Computed values

Crystal	Symmetry	Case	Theory	Result
C	Fd-3m	+1.6% biaxial strain in the (001) plane, other dimensions held	RPBE	ΔE vs. the undeformed cell 9.561 meV atom⁻¹; direction-averaged in-plane stress σip (positive for tension) 17.22 GPa
NaTlO2	R-3m	at 3 GPa	MS2	hole eff. mass (directional harmonic avg.) 1.074 mₑ